r2SCAN+rVV10//rev-vdW-DF2 gives the reaction NbF5* → NbF4* + F* on Si-terminated NbSi2(10-12) (remark: the same calculation in rev-vdW-DF2 missed its lab check) an activation barrier from the adsorbed reactant of 0.03 eV and an energy of the transition state relative to the gas-phase reactant of -0.99 eV.
ωB97X-D3(BJ) gives gaseous SiClBr2I⁻ (doublet, anion of: dibromochloroiodosilane) a Hirshfeld spin population on the Cl atom of 0.04, a lowest Hirshfeld spin population on one Br atom of 0.06, a highest Hirshfeld spin population on one Br atom of 0.20 and a Hirshfeld spin population on the I atom of 0.32.
r2SCAN-D4//ωB97X-D3(BJ) gives the oxidative addition reaction [Ru(tmm)(CO)$_2$] + NH$_3$ → [RuH(NH$_2$)(tmm)(CO)$_2$] in the gas phase (tmm: trimethylenemethane) (remark: the same calculation in ωB97M-V missed its lab check on activation energies) an activation enthalpy at 298 K (from separated reactants, singlet path) of 72.5 kJ/mol.
HSE06 ΔSCF on r2SCAN+rVV10 geometries predicts that a C atom (in C2HF3O2; bonded to 2 O and C, and to Si of the surface) of reacted CF3COOH (inserted into a surface Si-Si bond) on Si(100)-(2×1), with one Cl on each dimer atom (coverage 0.85 per nm²) (remark: other products may be lower) has a core-level C 1s binding energy (from the vacuum level of the adsorbate-free surface, calibrated to one measured line) of 293.26 eV.
r2SCAN + Boltzmann transport with a constant mean free path predicts that ZnIr$_2$B$_2$ (I4/mmm) (r²SCAN geometry) (remark: this method missed its lab check; the bands' parts of the mean Hall coefficient nearly cancel, so unequal scattering could change even its sign; so anisotropic that a polycrystal's value can lie far from the mean) has an ordinary weak-field Hall coefficient at 295 K (negative if electron-like) (field along a) of 15.6 ×10⁻¹⁰ m³/C, an ordinary weak-field Hall coefficient at 295 K (negative if electron-like) (field along c) of -5.36 ×10⁻¹⁰ m³/C and an ordinary weak-field Hall coefficient at 295 K (negative if electron-like) (averaged over directions) of 8.62 ×10⁻¹⁰ m³/C.
rev-vdW-DF2 gives SiFI₃ on the mixed cobalt/silicon-terminated CoSi (100) surface a zero-point energy change on adsorption of -0.01 eV, a net Bader charge on the adsorbate of -0.43 e, a work function change on adsorption (one adsorbate per 1.17 nm²) of 0.33 eV and a highest harmonic wavenumber of the adsorbate of 798 cm-1.
r2SCAN+rVV10 predicts that the etch step (*O)3SiF + MeOH(g) → (*O)2SiF(OCH3) + *OH (MeOH breaking the Si-O back bond) on amorphous SiO2 with 4.1 OH per nm² (at the Si that starts bonded to F at 1.58, O at 1.60, O at 1.61 and O at 1.63 Å, whose 1.63 Å bond breaks, 1.45 nm² cell) (remark: one patch of a glass that a learned potential made; one site of one small amorphous model; the reference surface relaxed to a lower form; the surface is metastable, as it has a lower form) has a highest occupied level of the slab (before the step, relative to vacuum) of -8.31 eV, a lowest unoccupied level of the slab (before the step, relative to vacuum) of -2.09 eV and a change in the cell's outward dipole (at the transition state, from the surface before the step) of 0.09 e Å.
r2SCAN + a Boltzmann size-effect model predicts that AlScAg$_2$ (Fm$\bar{3}$m) ((111) single crystal, in-plane transport perpendicular to [10$\bar{1}$], fully diffuse surface scattering (p = 0)) (remark: not checked against measurements; its bulk resistivity comes from a calculation that missed its lab check) has a square-wire resistivity at 295 K (5 nm wide) of 46.3 μΩ cm, a square-wire resistivity at 295 K (10 nm wide) of 31.6 μΩ cm and a square-wire resistivity at 295 K (20 nm wide) of 24.1 μΩ cm.
PBE0-D3(BJ)//ωB97X-D3(BJ) predicts that gaseous OsBr3⁺ (triplet, cation of: osmium tribromide) has an electronic energy of the quintet relative to the triplet of 0.32 eV.
r2SCAN with semicore states predicts that an O atom (bonded to 3 In at 2.06 to 2.09 Å) (the lower in coupling of 2 such) in In-Ga-Zn oxide (amorphous, 4:1:1 metal atomic ratio) (quenched, defect-free, sample ID 1) (remark: such values missed their lab check; a learned potential made the glass) has a quadrupole coupling C_Q of ¹⁷O of 3.37 MHz.
HSE06 on r2SCAN geometries predicts that an In atom (neighbours O at 2.04, 2.13, 2.19, 2.20 and 2.24 Å; nearest metal Ga at 3.13 Å; 2.39 Å from the defect) at an O vacancy (charge +1; the missing O was bonded to 1 In, 1 Ga and 2 Zn; nearest metals Ga at 1.9 Å, Zn at 2.3 Å, In at 2.4 Å, Zn at 2.4 Å and In at 3.6 Å) in amorphous InGaZnO4 (remark: not checked against measurements; a learned potential made the glass; it may ionize in a larger cell; this method's Ga and In couplings were 30 to 70% too small in two measured radicals; the isotropic part lacks core polarization; this form is never the stable one in HSE06) has an isotropic ¹¹⁵In hyperfine coupling of 177 MHz, a principal ¹¹⁵In hyperfine value (smallest in size) of 170 MHz, a principal ¹¹⁵In hyperfine value (middle in size) of 170 MHz and a principal ¹¹⁵In hyperfine value (largest in size) of 192 MHz.
LAK on r2SCAN geometries predicts that a Zn atom (bonded to 3 O and 1 H; to 4 O without the defect; 1.68 Å from the defect) at an O vacancy holding one H (charge +1; as H on metal; the missing O was bonded to 1 In and 3 Zn; nearest metals Zn at 1.9 Å, Zn at 1.9 Å, Zn at 2.5 Å, In at 2.7 Å and In at 3.3 Å) in amorphous indium zinc oxide with an atomic In:Zn ratio of 1:3 (remark: such values missed their lab check; a learned potential made the glass; the structure isn't a minimum in HSE06) has a quadrupole coupling C_Q of ⁶⁷Zn of 16.2 MHz.